Calculated properties

Task: estimate the r2SCAN meta-GGA result for AgRbSiF$_{6}$ (space group P312, trigonal).
Answer: average volume per atom 17.3 Å3/atom

Q: What does r2SCAN meta-GGA give for VZrSb (space group I4/mmm, tetragonal)?
A: The average volume per atom is 19.5 Å3/atom.